DFT results

Mg5Rh4Ga2 in P-1, no. 2 by DFT-HSE06 (remark: doubtful: it includes the strain energy of another functional's geometry) → formation energy -0.67 eV/atom
Rb4HfTe4 in I-42m, no. 121 by DFT-r2SCAN → formation energy -1.24 eV/atom
Ca6AuZn5 in Cmmm by PET-OMat-S (machine-learned potential) → formation energy -0.33 eV/atom
WPd5Cu4 in P4/mmm by DFT-PBEsol → formation energy -0.09 eV/atom
As4Se3O4 in Amm2, no. 38 by SCAN+rVV10 (remark: doubtful: it includes the strain energy of another functional's geometry) → formation energy -0.48 eV/atom
SnPtO4 in Cmmm, no. 65 by DFT-PBEsol → formation energy -1.12 eV/atom
ScCuOS in P4/nmm, no. 129 by DFT-r2SCAN → formation energy -2.11 eV/atom
BaSrAg2Sn12 in I4/mmm, no. 139 by DFT-r2SCAN → formation energy -0.11 eV/atom
Sr4Ca4SiGe3 in I4mm, no. 107 by optPBE-vdW → formation energy -0.59 eV/atom
beta-BiFeO3 by DFT-HSE06 (remark: not the ground state) → formation energy -1.35 eV/atom
ordered Hg0.25Zn0.75S in Amm2, no. 38 by PET-MAD-S 1.6+D3(BJ) (machine-learned potential) → formation energy -0.84 eV/atom
Sc2PdAg in Fm-3m, no. 225 by PET-OMAD-S (machine-learned potential) → formation energy -0.60 eV/atom